r2SCAN+rVV10 gives the band of the rock of SiH2 bonded to Ge and Si (mixed with the motion of the slab's own bonds; one mode per cell) at the reacting site before the step SiH2* → SiH* + H* (bridging neighbouring atoms of two dimers in one row (Si and Ge)) on (001)-oriented silicon (2×1 surface, bare apart from the active site) (2.4 nm² cell) an ω_harm of 415 cm⁻¹ and a harmonic frequency with H replaced by D of 343 cm⁻¹. HSE06 at r2SCAN's lattice gives substitutional Ge on the Si site paired with a native O interstitial in α-quartz silica (charge 0, C1 symmetry, local vibrational mode: the only one, an asymmetric O-O-Si stretch, in a phonon gap) (remark: its lab check passed, but had no case like this) a harmonic vibrational wavenumber of 1053 cm⁻¹.